Simulation summary

r²SCAN+rVV10 run on Si2CNF (space group Pca21) finished: bulk elastic modulus = 72 GPa
QSGW run on Li2MgSiSe4 (space group #31) finished: minimum direct band gap (QSGW) = 5.06 eV
r²SCAN+rVV10 run on NiV2Br6 (space group #58) finished: theoretical band gap = 0.37 eV
r²SCANh run on KNO2 (space group Cm) finished: total magnetic moment per atom = 0.00 μB/atom
HSE06 run on CrOF (space group #109) finished: theoretical direct gap Eg^dir = 4.55 eV
HSE06+D3 run on SiS2 (silicon disulfide) (space group #146) finished: theoretical band gap = 4.07 eV
r²SCAN+U run on VSO4 (space group Cmcm) finished: current spin polarization along the optimal direction = 0.0 %, largest altermagnetic splitting between spin-up and spin-down bands = 0.00 eV, average altermagnetic spin splitting = 0.000 eV, altermagnetic (AM) stabilisation energy ΔE = min(E_non-AM) − min(EAM) = -0.9 meV per magnetic atom
r2SCAN run on EuAu6Si3 (space group C2/m) finished: mean atomic volume = 19.8 Å³ per atom
r2SCAN run on LiCuRu2O6 (space group #71) (remark: the magnetic order is undecided) finished: total magnetic moment per atom = 0.40 μB/atom
r2SCAN run on TiOSe (space group #166) finished: high-frequency dielectric constant ε∞ (r2SCAN) = 14.61
r2SCAN run on NaIr2Si2 (space group I4/mmm), no spin finished: E_f = -0.67 eV atom⁻¹
r²SCAN+U run on Sr2CoGaO5 (space group #55) finished: crystal density = 5.65 g/cm3
r2SCAN run on Sr2MnRuO6 (space group #87) (remark: the magnetic order is undecided) finished: maximum on-site magnetic moment = 3.06 μ_B, saturation magnetization = 0.00 T, absolute spin polarisation at the Fermi level = 0.0 %, min(E_non-FM) − EFM = -97 meV per magnetic atom
the RPA on formation and cohesion (on PBEsol's orbitals) run on Pd3Ge (space group #63) finished: RPA formation energy = -0.44 eV atom⁻¹, RPA atomization energy per atom = 4.00 eV atom⁻¹
PBE run on LiMnNiSn (space group #216) finished: E_f = -0.07 eV atom⁻¹
r2SCAN run on Ti2NiB2 (space group #71) finished: total magnetic moment per atom = 0.00 μB/atom